DFT results

tantalum mononitride (TaN) in P6$_{3}$/mmc / GGA-PBE (remark: doubtful) / mean Fermi velocity: 5.337 10⁵ m/s
InGaNSb in R3m, +0.8% biaxial strain in the (10-10) plane / GGA-PBE (remark: doubtful) / mean Fermi velocity: 4.056 10⁵ m/s / energy relative to the unstrained cell: 0.705 meV/atom
FeRhAl$_{2}$ in Fm$\bar{3}$m, on the lattice of LiRhAl2 / GGA-PBEsol / mean Fermi velocity: 3.621 10⁵ m/s / shear modulus (Hill average): 91.66 GPa / Young's modulus (Hill average): 225.6 GPa / elastic constant C11: 248.8 GPa / elastic constant C12: 84.96 GPa / elastic constant C44: 98.79 GPa
Au3Cu in Pm-3m / PBEsol+D3(BJ) / mean Fermi velocity: 9.049 10⁵ m/s
HfNb3 in P2/m / RPBE (remark: doubtful) / mean Fermi velocity: 3.534 10⁵ m/s
beta-MgPd3 in Pm-3m / r²SCAN (remark: doubtful) / mean Fermi velocity: 3.747 10⁵ m/s
Heusler FeCo$_{2}$In, at 3 GPa / GGA-PBE / mean Fermi velocity: 5.353 10⁵ m/s / largest spin moment on one atom: 2.803 μB
titanium mononitride (TiN) in P6$_{3}$/mmc / revTPSS (remark: doubtful) / mean Fermi velocity: 3.787 10⁵ m/s
Ga$_{3}$Te in Fm$\bar{3}$m / r²SCAN (remark: doubtful) / mean Fermi velocity: 9.103 10⁵ m/s
CoAgAl in I4mm, +0.8% uniaxial strain along [001] / rev-vdW-DF2 / mean Fermi velocity: 4.532 10⁵ m/s / energy relative to the unstrained cell: 0.200 meV/atom / uniaxial stress, positive in tension: 0.553 GPa
sulphur (S) in Pm$\bar{3}$m / vdW-DF-cx (remark: doubtful) / mean Fermi velocity: 14.68 10⁵ m/s
LaIn3 in Pm-3m / GGA-PBE (remark: doubtful) / mean Fermi velocity: 5.917 10⁵ m/s
TaMoCN in P3m1 / r²SCAN (remark: doubtful) / mean Fermi velocity: 3.589 10⁵ m/s
simple cubic bismuth in Pm$\bar{3}$m / optB88-vdW (remark: doubtful) / mean Fermi velocity: 16.53 10⁵ m/s
L12 Ag$_{3}$In / DFT-LDA / mean Fermi velocity: 12.15 10⁵ m/s
TaSi in P6$_{3}$/mmc, at 1.5 GPa / GGA-PBE (remark: doubtful) / mean Fermi velocity: 3.828 10⁵ m/s
BaAu$_{2}$ in P6/mmm / GGA-PBE / mean Fermi velocity: 6.986 10⁵ m/s
CoAl$_{3}$ in Pm$\bar{3}$m, -2.4% uniaxial strain along [111] / DFT-LDA (remark: doubtful) / mean Fermi velocity: 5.520 10⁵ m/s
MnCuHg2 in P4/mmm / GGA-PBE (remark: doubtful) / mean Fermi velocity: 4.966 10⁵ m/s
BaGd in Pm$\bar{3}$m / GGA-PBE / mean Fermi velocity: 1.943 10⁵ m/s / largest spin moment on one atom: 7.102 μB
HfMo in P-6m2 / DFT-LDA (remark: doubtful) / mean Fermi velocity: 2.805 10⁵ m/s
NbN in Fm-3m, at 7.5 GPa / GGA-PBE / mean Fermi velocity: 8.841 10⁵ m/s
YAlAs$_{2}$ in P4/mmm / GGA-PBEsol / mean Fermi velocity: 5.907 10⁵ m/s / shear modulus (Hill average): 39.19 GPa / Young's modulus (Hill average): 100.7 GPa / elastic constant C11: 143.4 GPa / elastic constant C12: 66.19 GPa / elastic constant C13: 31.92 GPa
InGa in R-3m / revPBE / mean Fermi velocity: 13.17 10⁵ m/s / energy relative to the CsCl type structure: 9.92 meV/atom
InBC in P$\bar{6}$m2 / AM05 / mean Fermi velocity: 6.905 10⁵ m/s
MoSiC$_{2}$ in P3m1, +0.8% biaxial strain in the (0001) plane / GGA-PBEsol / mean Fermi velocity: 3.532 10⁵ m/s
α-NiS in P63/mmc, +2% uniaxial strain along [1-100] / r²SCAN (remark: doubtful) / mean Fermi velocity: 3.350 10⁵ m/s
AgGaSn in I4mm, +2% biaxial strain in the (001) plane / DFT-LDA (remark: doubtful) / mean Fermi velocity: 10.93 10⁵ m/s
omega-titanium, at 8 GPa / r²SCAN / mean Fermi velocity: 2.468 10⁵ m/s
ordered Hf$_{0.5}$Zr$_{0.5}$N in P$\bar{6}$m2, +1.6% uniaxial strain along [1-100] / GGA-PBE (remark: doubtful) / mean Fermi velocity: 4.676 10⁵ m/s
L12 Ni$_{3}$Ge, on the lattice of Ni3Mn / MS2 / mean Fermi velocity: 1.965 10⁵ m/s / largest spin moment on one atom: 0.089 μB
AuCu3-type YTl$_{3}$ in Pm$\bar{3}$m / r²SCAN (remark: doubtful) / mean Fermi velocity: 7.393 10⁵ m/s